DFT results

non-polar orthorhombic HfO2 (space group Pbcn) doped with 6.25 cat.% Sc and charge-balanced by oxygen vacancies on 1.56% of oxygen sites, on a (111) polar-phase template at +3% epitaxial strain, in its own energetically favored orientation, one Hf30Sc2O63 quasirandom configuration by r²SCAN+rVV10 => effective coordination number of scandium 5.3, average bond length of Sc 2.082 Å, effective coordination number of hafnium 5.8, average bond length of Hf 2.086 Å, effective coordination number of oxygen 2.9, average bond length of O 2.087 Å
centrosymmetric orthorhombic (Pbcn) ZrO2 with Sc dopants on 12.5% and W dopants on 6.25% of the metal sites, stress-free, Zr26Sc4W2O64 SQS supercell, one configuration by r²SCAN+rVV10 => effective coordination number of scandium 5.7, average bond length of Sc 2.103 Å, effective coordination number of zirconium 5.6, average bond length of Zr 2.090 Å, effective coordination number of tungsten 5.2, average bond length of W 1.890 Å